Calculations on Hf2Se4I3Br (space group P1) with GW (G0W0@HSE06) yield a calculated band gap of 2.59 eV.